* ZnAl2GeN4 (space group I-42m): r²SCAN+rVV10, quasi-harmonic to first order linear thermal expansivity α averaged from 300 K to 1000 K using the r2SCAN meta-GGA 5.2 ppm/°C, (∂P/∂T)_V at 300 K (r2SCAN) 2.08 MPa/K, average Grüneisen parameter at 300 K (r2SCAN) 0.83, direction-averaged linear expansion coefficient α$_L$(300 K) computed with the r2SCAN functional 3.5 ppm/°C, r2SCAN lattice thermal expansion coefficient (1/a)(da/dT) at 300 K 3.7 ppm/°C, axial thermal expansivity along b at T = 300 K from r²SCAN 3.7 ppm/°C
* orthorhombic Sc$_2$Se$_3$ (space group Fddd, No. 70): r²SCAN+rVV10 ρ 4.55 g/cm^3, energy relative to competing phases -99 meV/atom, cohesive energy 5.28 eV/atom [observed: density = 4.55 g/cm³ (Sc2S3 type, orthorhombic, 298 K), cohesive energy = 4.91 eV per atom (heats of formation)]
* rhombohedral BaAl$_2$Sb$_2$O$_7$ (space group R32, No. 155): r2SCAN lattice thermal conductivity along the most conductive direction at 300 K (r2SCAN) 3.18 W/mK
* epsilon-Hf$_3$N$_2$, spin-orbit: if heavy: Ziman's formula (on r²SCAN's electron-phonon coupling, with PBEsol's spin-orbit correction) r2SCAN phonon-limited temperature coefficient of resistivity α at 300 K with any correction for spin-orbit coupling 0.410 % per K
* Ga2TeSe2 (space group Cc): HSE06 theoretical energy band gap 1.2 eV
* YIn2Sn (space group P4/mmm): r2SCAN formation energy from the elements -0.5 eV/atom
* AlB2-type MnB$_2$ (space group P6/mmm, No. 191), (11$\bar{2}$2) facet: r2SCAN work function 4.8 eV [observed: MnB2 (P6/mmm): work function = 4.14 eV (probably effective work function, thermionic emission)]
* tetragonal Zr$_5$Ge$_4$ (space group P4$_1$2$_1$2, No. 92): G0W0 from r²SCAN hot-electron lifetime at 2 eV (G0W0) 8.8 fs, single-shot GW inelastic MFP of excited electrons at 2 eV 1.9 nm, single-shot GW inelastic MFP of excited electrons at 5 eV 0.2 nm, G0W0 quasiparticle lifetime of holes 2 eV below the Fermi level 7.7 fs, inelastic mean free path (IMFP) of 2 eV holes from G₀W₀ 0.8 nm
* monoclinic AsIO$_5$ (space group Cc, No. 9): HSE06 average volume per atom 16 Å3/atom
* triclinic Na$_4$Sn$_5$O$_{12}$ (space group P$\bar{1}$, No. 2): HSE06 magnetic moment per atom 0.0 μ_B/atom
* hexagonal Cu$_2$Al (space group P6$_3$/mmc, No. 194), (11$\bar{2}$0) facet: r2SCAN work function 4.8 eV
* orthorhombic ZnGeN$_2$ (space group Pna2$_1$, No. 33): r2SCAN aa component of the lattice thermal conductivity tensor at 300 K (BTE with r2SCAN force constants) 61.97 W/mK, lattice thermal cond. κ$_{latt}$ ∥ b (T = 300 K, r2SCAN, Boltzmann eq.) 63.68 W/mK, r2SCAN BTE lattice thermal conductivity along c at 300 K 66.30 W/mK, cutoff MFP giving half of the total lattice thermal conductivity at 300 K by the BTE with the r2SCAN meta-GGA 464.1 nm, isotopically pure average lattice thermal conductivity at 300 K (r2SCAN, BTE) 69.09 W/mK, four-phonon contribution to the total scattering rate of heat-carrying phonons at 300 K (BTE, r2SCAN) 3.7 %